Calculated properties

At the PBE+SOC level, W3GeSi5 (space group Cm) shows a computed band gap of 0.0 eV.

According to PBE, Co₃Ag (space group Pmmm) (biaxial ε_∥ = -3%, (001) plane) has a computed band gap of 0.0 eV.

At the HSE06@PBE level, W4SeTe7 (space group P3m1) (+2% biaxial strain in the (0001) plane) shows a computed band gap of 0.8 eV.

According to HSE06, Al₂NP (space group P3m1) has a computed band gap of 0.2 eV.